{"formula": "triclinic silver gold tin antimonide (Ag5AuSn4Sb4)", "sg": "P-1", "xc": "PET-MAD-S 1.6 (machine-learned potential)", "remark": "doubtful: a label or description may not fit the structure that was computed", "E_mix (ref. Au3Sn2Sb2 and Ag3Sn2Sb2, both C2/m) [meV per atom]": -0.424}
{"formula": "tetragonal tin germanide (Sn5Ge7)", "sg": "P-4m2", "case": "P substitutional on Ge (site 4 of 4), 1 in every 14 substituted", "xc": "HSE06", "remark": "doubtful: it includes the strain energy of another functional's geometry", "ΔE_sub [eV]": 0.5}
{"formula": "LaRh4Sn6", "sg": "I-42m", "case": "(001) surface, 9.6 Å film", "xc": "BLYP", "D(E) averaged from about 0.2 eV below to about 0.2 eV above E_F [states/eV per atom]": 0.534}
{"formula": "monoclinic iron arsenide (FeAs4)", "sg": "C2/m", "case": "(010) surface, 11.2 Å thin film", "xc": "HSE06", "net magnetization [μB per atom]": 0.3}